At the PBEsol ΔSCF on r²SCAN+rVV10 geometries level, a C atom (bonded to 3 H and N; one of 6 alike) of intact adsorbed HfCp(NMe2)3 on a-HfO₂ (6.7 F/nm²) (coverage 0.84 × 10¹⁴ cm⁻²) (remark: not checked against measurements; one small patch, and a learned potential made the glass; the surface is metastable, as it has a lower form) shows a ΔBE(C 1s) vs. C bonded to 3 H and 1 N in HfCp(NMe2)3(g) of 0.29 eV. At the PBEsol ΔSCF on r²SCAN+rVV10 geometries level, a C atom (in C3H8N; bonded to 3 H and C) of the adsorbed product of the step Hf(NEtMe)4 → Hf(NEtMe)3* + NEtMe* on clean α-quartz SiO₂(0001), reconstructed with Si–O–Si bridges (coverage 0.70 × 10¹⁴ cm⁻²) (remark: not checked against measurements; the product may have lower forms) shows a C 1s photoelectron peak shift on the binding-energy scale, taking C bonded to 3 H and one C in vapor-phase TEMAH as zero of 0.73 eV.